DFT (PBEsol) gives Pd replacing Cu (PdCu) in 3R-copper(I) gallium oxide (dopant: Pd, 25%) (remark: doubtful: the moment doesn't fit the electron count, so bands are partly filled on this k-mesh) a net spin moment of the cell of 0.515 μB and a largest spin moment on one atom of 0.160 μB.
r2SCAN meta-GGA gives Ge substituting for N in LiBeN (P21/c) (1 in 16) a net spin moment of the cell of 1 μB and a largest spin moment on one atom of 0.178 μB.
WC gives Cl substituting for S (site 4 of 4) in MgZn2S2Se (P3m1) (1 in 16) (remark: doubtful) a net spin moment of the cell of 0.001 μB and a largest spin moment on one atom of 0.000 μB.
TASK gives La replacing Sr (LaSr) (10-fold site) in Sr3AlO4F (I4/mcm) (1 in every 12 substituted) a net spin moment of the cell of 0.997 μB and a largest spin moment on one atom of 0.463 μB.
SOGGA gives Co replacing Cu (CoCu) in stannite CZGeS (I-42m) (1 in every 10 substituted) a net spin moment of the cell of 2.001 μB and a largest spin moment on one atom of 1.513 μB.
r2SCAN+D3(BJ)-ATM predicts that Cu replacing Zn (CuZn) in orthorhombic zinc germanium dinitride (1 in every 8 substituted) has a net spin moment of the cell of 1 μB and a largest spin moment on one atom of 0.559 μB.
r2SCAN+D3(BJ) predicts that a neutral Si vacancy in CaH2ZnSiO5 (Cc) (40-atom cell) has a net spin moment of the cell of 2 μB and a largest spin moment on one atom of 0.701 μB.
r2SCAN meta-GGA predicts that a neutral In vacancy (site 1 of 5) in In5Ga2P6As (R3m) (42-atom cell) (remark: doubtful: the moment doesn't fit the electron count, so bands are partly filled on this k-mesh) has a net spin moment of the cell of 1.666 μB and a largest spin moment on one atom of 0.249 μB.